DFT results

Ga occupying Al lattice sites at the Σ7 (321)[-111] symmetric tilt grain boundary in fcc Al, GB area per Ga atom 0.30 nm², pulled perpendicular to the GB at 0 K with Poisson contraction suppressed, GBs spaced 14 Å apart in a 52-site bicrystal of minimum transverse size 4.9 Å; r²SCAN (remark: a rearranged structure's, as its atoms slid first); mean lateral stress (at the highest normal stress, tension positive) 6.3 GPa; shear stress on the boundary plane (at the highest normal stress) 0.0 GPa
Σ11 (332)[1-10] symmetric tilt grain boundary in bcc Mo, pulled perpendicular to the grain boundary at fixed cross-section and 0 K, 38-site bicrystal cell, 4.5 Å across at minimum, grains 13 Å thick, energy cutoff of 450 eV; r²SCAN; mean lateral stress (at the highest normal stress, tension positive) 17.7 GPa; shear stress on the boundary plane (at the highest normal stress) 0.0 GPa
RhAl Σ3 (111)[1-10] symmetric tilt grain boundary (CsCl-type structure), pulled perpendicular to the grain boundary at fixed cross-section and 0 K, 28-site bicrystal cell, 4.2 Å across at minimum, grains 12 Å thick, energy cutoff of 450 eV; r²SCAN; mean lateral stress (at the highest normal stress, tension positive) 12.2 GPa; shear stress on the boundary plane (at the highest normal stress) 0.0 GPa